HSE06 ΔSCF on r2SCAN+rVV10 geometries gives a surface Hf atom (bonded to 6 O, and to O of the adsorbate; 3.1 Å below the adsorbate-free surface's top heavy atom) beside reacted BuPO3H2 (split into C4H10O3P (on Hf) and H (on O)) on am-HfO2 with a surface OH concentration of 6.7 per nm² (θ = 0.42 nm⁻²) (remark: its lab check passed, but had no case like this; one small patch, and a learned potential made the glass; its calibration, in a metal, may not carry over; other products may be lower; less sure for a transition metal in a compound) a core-level Hf 4f7/2 binding energy (from the vacuum level of the adsorbate-free surface, calibrated to one measured line) of 21.03 eV.